DFT results

formula, system, functional, remark, result
"Si–Si bond-breaking reaction of F⁻ with SiF3-Si(SiH3)(GeH3)2, a cluster model for SiGe, in water", "plus 3 explicit H2O, etchant conc. 1 M, proceeding associatively", ωB97M-V/SMD//B3LYP-D4, this method missed its lab check, gas-phase electronic part of the Gibbs energy barrier at 25 °C 44.0 kJ/mol; continuum solvation part of the Gibbs energy barrier at 25 °C 0.1 kJ/mol; zero-point part of the Gibbs energy barrier at 25 °C -3.7 kJ/mol; thermal enthalpy part of the Gibbs energy barrier at 25 °C -6.1 kJ/mol; entropic (-TΔS) part of the Gibbs energy barrier at 25 °C 13.5 kJ/mol
Si–Sn oxidation by H2O2(aq) in SiGeSn modeled as the SiH2(OH)-SnH3 cluster, "3 additional explicit water molecules, 1 M etchant, stepwise oxidation", ωB97M-V/SMD//B3LYP-D4, this method missed its lab check, gas-phase electronic part of the Gibbs energy barrier at 25 °C -6.8 kJ/mol; continuum solvation part of the Gibbs energy barrier at 25 °C 23.8 kJ/mol; zero-point part of the Gibbs energy barrier at 25 °C 4.3 kJ/mol
"aqueous wet-etch step in which water, with help from NH3, breaks the Si-C bond of the low-k OSG model Si(OH)2F-CH3", "plus 3 explicit H2O, etchant conc. 1 M, proceeding associatively", ωB97M-V/SMD//B3LYP-D4, this method missed its lab check, gas-phase electronic part of the Gibbs energy barrier at 25 °C 81.0 kJ/mol; continuum solvation part of the Gibbs energy barrier at 25 °C 14.7 kJ/mol; zero-point part of the Gibbs energy barrier at 25 °C 3.2 kJ/mol; thermal enthalpy part of the Gibbs energy barrier at 25 °C -2.4 kJ/mol; entropic (-TΔS) part of the Gibbs energy barrier at 25 °C 57.2 kJ/mol
"HO2⁻ cleavage of the Si–N bond in Si(NHSiH3)F2–NHSiH3 (Si3N4 cluster model) in aqueous solution, without O–O bond scission", "plus 3 explicit H2O, etchant conc. 1 M, proceeding associatively", ωB97M-V/SMD//B3LYP-D4, this method missed its lab check; ωB97M-V's Si-N barriers are far below those from measured etch rates, gas-phase electronic part of the Gibbs energy barrier at 25 °C 104.3 kJ/mol; continuum solvation part of the Gibbs energy barrier at 25 °C -36.6 kJ/mol; zero-point part of the Gibbs energy barrier at 25 °C -11.9 kJ/mol; thermal enthalpy part of the Gibbs energy barrier at 25 °C 4.7 kJ/mol; entropic (-TΔS) part of the Gibbs energy barrier at 25 °C -14.1 kJ/mol
Si–N bond cleavage by F⁻ in the silicon nitride cluster model SiF3-NHSiH3 in aqueous solution, "plus 2 explicit H2O, etchant conc. 1 M, proceeding associatively", ωB97M-V/SMD//B3LYP-D4, this method missed its lab check; ωB97M-V's Si-N barriers are far below those from measured etch rates, gas-phase electronic part of the Gibbs energy barrier at 25 °C 79.2 kJ/mol; continuum solvation part of the Gibbs energy barrier at 25 °C -31.8 kJ/mol; zero-point part of the Gibbs energy barrier at 25 °C -7.0 kJ/mol; thermal enthalpy part of the Gibbs energy barrier at 25 °C -8.2 kJ/mol; entropic (-TΔS) part of the Gibbs energy barrier at 25 °C 19.7 kJ/mol
the aqueous oxidation of the Ge-Si bond of GeH3-SiH3 (a cluster model of SiGe) by peracetic acid with HF, "3 further explicit waters, etchant at 1 mol/L, its parts already together, one-step oxidation", ωB97M-V/SMD//B3LYP-D4, this method missed its lab check; ωB97M-V's barriers for Ge and SiGe are far above those from measured etch rates, gas-phase electronic part of the Gibbs energy barrier at 25 °C 114.4 kJ/mol; continuum solvation part of the Gibbs energy barrier at 25 °C -41.9 kJ/mol; zero-point part of the Gibbs energy barrier at 25 °C -1.2 kJ/mol; thermal enthalpy part of the Gibbs energy barrier at 25 °C 0.7 kJ/mol; entropic (-TΔS) part of the Gibbs energy barrier at 25 °C 48.3 kJ/mol
wet-etch step in which aqueous F⁻ breaks the Sn-O bond of the SnO2 cluster model Sn(OH)3-OSn(OH)3, "3 extra explicit H2O, [etchant] = 1 M, incoming ligand coordinates to the metal first", ωB97M-V/SMD//B3LYP-D4, "this method missed its lab check; the metal has fewer neighbors than in many solids, so may react far more easily than its film; the metal may hold too few waters; ωB97M-V's barriers on metals are below measured ones; forms with a further bridge, which can be much lower, were left out", gas-phase electronic part of the Gibbs energy barrier at 25 °C 29.2 kJ/mol; continuum solvation part of the Gibbs energy barrier at 25 °C 16.8 kJ/mol; zero-point part of the Gibbs energy barrier at 25 °C -0.3 kJ/mol; thermal enthalpy part of the Gibbs energy barrier at 25 °C -2.2 kJ/mol; entropic (-TΔS) part of the Gibbs energy barrier at 25 °C 4.3 kJ/mol
aqueous oxidation of the Si-Sb bond of SiF3-SbH2 (a cluster model of antimony-doped silicon) by H2O2, "3 additional explicit water molecules, 1 M etchant, stepwise oxidation", ωB97M-V/SMD//B3LYP-D4, this method missed its lab check, gas-phase electronic part of the Gibbs energy barrier at 25 °C -18.2 kJ/mol; continuum solvation part of the Gibbs energy barrier at 25 °C 25.3 kJ/mol; zero-point part of the Gibbs energy barrier at 25 °C -0.5 kJ/mol; thermal enthalpy part of the Gibbs energy barrier at 25 °C -0.8 kJ/mol; entropic (-TΔS) part of the Gibbs energy barrier at 25 °C 54.3 kJ/mol
hydrolytic cleavage of the silicon–oxygen bond of the SiO2 model compound Si(OSiH3)2Cl-OSiH3 by H3O⁺ in aqueous acid, "plus 3 explicit H2O, etchant conc. 1 M, proceeding associatively", ωB97M-V/SMD//B3LYP-D4, "this method missed its lab check; a lower path may exist; probably too high, as the hydronium must stay beside the bond", gas-phase electronic part of the Gibbs energy barrier at 25 °C 33.7 kJ/mol; continuum solvation part of the Gibbs energy barrier at 25 °C 11.7 kJ/mol
the aqueous oxidation of the Si-H bond of Si(SiH3)2(OH)-H (a cluster model of silicon) by peracetic acid with HF, "3 further explicit waters, etchant at 1 mol/L, its parts already together, multistep oxidation", ωB97M-V/SMD//B3LYP-D4, this method missed its lab check, gas-phase electronic part of the Gibbs energy barrier at 25 °C 51.6 kJ/mol; continuum solvation part of the Gibbs energy barrier at 25 °C 1.1 kJ/mol; zero-point part of the Gibbs energy barrier at 25 °C -0.4 kJ/mol; thermal enthalpy part of the Gibbs energy barrier at 25 °C -1.6 kJ/mol; entropic (-TΔS) part of the Gibbs energy barrier at 25 °C 57.0 kJ/mol
the aqueous cleavage of the Ge-Si bond of GeH(SiH3)2-SiH3 (a cluster model of SiGe) by OH⁻ with N(CH3)4⁺, "3 further explicit waters, etchant at 1 mol/L, its parts already together, direct path with no adduct", ωB97M-V/SMD//B3LYP-D4, this method missed its lab check; ωB97M-V's barriers for Ge and SiGe are far above those from measured etch rates, gas-phase electronic part of the Gibbs energy barrier at 25 °C 35.1 kJ/mol; continuum solvation part of the Gibbs energy barrier at 25 °C 34.3 kJ/mol; zero-point part of the Gibbs energy barrier at 25 °C -5.1 kJ/mol; thermal enthalpy part of the Gibbs energy barrier at 25 °C 0.3 kJ/mol; entropic (-TΔS) part of the Gibbs energy barrier at 25 °C 54.7 kJ/mol
"aqueous cleavage of the Ge-Si bond of Ge(OH)-Si at a corner of a ten-atom cage cut from silicon and capped with H, as on a (111) face, with Si elsewhere (a cluster model of SiGe) by water", "extra explicit H2O: 3, medium: pure water, mechanism: direct with no adduct", ωB97M-V/SMD//B3LYP-D4, this method missed its lab check; ωB97M-V's barriers for Ge and SiGe are far above those from measured etch rates, gas-phase electronic part of the Gibbs energy barrier at 25 °C 155.4 kJ/mol; continuum solvation part of the Gibbs energy barrier at 25 °C -41.3 kJ/mol; zero-point part of the Gibbs energy barrier at 25 °C -8.5 kJ/mol; thermal enthalpy part of the Gibbs energy barrier at 25 °C 0.4 kJ/mol; entropic (-TΔS) part of the Gibbs energy barrier at 25 °C 44.4 kJ/mol
Ge–Ge scission by F⁻ in aqueous media (germanium modeled as the Ge(GeH3)(OH)F–GeH3 cluster), "plus 3 explicit H2O, etchant conc. 1 M, proceeding associatively", ωB97M-V/SMD//B3LYP-D4, this method missed its lab check; ωB97M-V's barriers for Ge and SiGe are far above those from measured etch rates, gas-phase electronic part of the Gibbs energy barrier at 25 °C 1.2 kJ/mol; continuum solvation part of the Gibbs energy barrier at 25 °C 55.7 kJ/mol; zero-point part of the Gibbs energy barrier at 25 °C 6.0 kJ/mol; thermal enthalpy part of the Gibbs energy barrier at 25 °C -1.6 kJ/mol; entropic (-TΔS) part of the Gibbs energy barrier at 25 °C 59.7 kJ/mol